Simulation summary

PBEsol gives the band of the symmetric Ru-C stretch of C bonded to O and Ru (one mode per cell) at the reacting site before the step O-Ru(C5H5)(CO)2* + H2O → O-Ru(OH)(CO)2* + CpH (earlier: RuCpEt(CO)2 binds at O-H and loses Et as C2H6) on α-cristobalite SiO2(101) with 4.9 single silanols per nm² (1.6 nm² cell) (remark: such values missed their lab check in r2SCAN+rVV10; less sure, as it couples to atoms that were held) a harmonic vibrational frequency of 505 cm-1.
r2SCAN+rVV10 predicts that the band of the antisymmetric Ge-H stretch of GeH2 bonded to Ge (one mode per cell) at the reacting site after the step Ge2H6(g) → Ge2H5* + H* (at neighbouring atoms of two dimers in one row (bare Si and bare Ge)) on bare Si(001)-2×1 (simulation cell of 2.4 nm²) (remark: the product may have lower forms) has a harmonic vibrational frequency of 2172 cm-1, a Morse-corrected vibrational frequency of 2096 cm-1 and a harmonic band position after H → D exchange of 1550 cm-1.
PBEsol predicts that the band of the symmetric N-C stretch of CH3 bonded to N (3 modes per cell) at the reacting site after the step N-H* + Hf(NMe2)4 → N-Hf(NMe2)3* + HNMe2 on β-Si<sub>3</sub>N<sub>4</sub>(10-10) functionalized with NH<sub>2</sub> at 4.5/nm² and NH at 4.5/nm² (simulation cell of 1.3 nm²) (remark: such values missed their lab check in r2SCAN+rVV10; the product may have lower forms) has a harmonic vibrational frequency (intensity-weighted average) of 966 cm-1.